r2SCAN+D3 predicts that amorphous Ge15Ga8Te77 (remark: a learned potential made the glass) has a ΔEf of 0.003 eV per atom. DFT (r2SCAN) gives SiYTaOxNy glass (Si:Y:Ta = 85:10:5, O:N = 79:21) (remark: a learned potential made the glass) a ΔEf of -2.521 eV per atom. DFT (r2SCAN) gives amorphous Si67Ta26Sc7 oxide (remark: a learned potential made the glass) a ΔEf of -2.950 eV per atom. r2SCAN+D3 predicts that As24Ge28Te48 glass (remark: a learned potential made the glass) has a ΔEf of 0.077 eV per atom.